Calculated properties

1. the Σ9 (114)[1-10] symmetric tilt grain boundary in bcc Mo, pulled along its normal at 0 K with the lateral lattice held, 36-site bicrystal 4.5 Å across at its narrowest with boundaries 14 Å apart, 450 eV cutoff, strain counted from the clean bicrystal's length: DFT (r2SCAN) distance between the Mo-Mo neighbours that the load stretches most (at the highest stress) 3.89 Å, radius of the largest void, to the nearest nucleus (at the highest stress) 2.4 Å, largest lateral slip between neighbouring atoms (at the highest stress) 0.2 Å